Computed values

Al(111)/Al0.67Sc0.33N(0001)/W(110) capacitor, listed top to bottom, with wurtzite Al0.67Sc0.33N, short-circuited, 8 cation planes thick, ordered alloy with zigzag chains of the rarer cation, bcc W and fcc Al strained to fit the film, abrupt single-domain model, polarized away from the top interface, planes counted from the interface that the polarization points away from by r²SCAN+rVV10 (remark: not checked against measurements; an electrode reconstructed) => density of states at the Fermi level in cation plane 7 0.010 per eV per cation, density of states at the Fermi level in cation plane 8 0.046 per eV per cation